Calculations on the reaction Ge-Se + H2 → Ge-H + H-Se of one molecule with one Ge-Se bond in GeSe (amorphous) (for one 2.4 Å Ge–Se bond selected for low product energy, attacked Ge coordinated by 4 Se, leaving Se by 2 Ge, Ge–Se–Ge angle 94°) with r2SCAN+rVV10 (remark: not checked against measurements; a learned potential made the glass) yield an insertion energy of the intact molecule from the gas phase to a site beside the bond in the empty glass of 0.18 eV.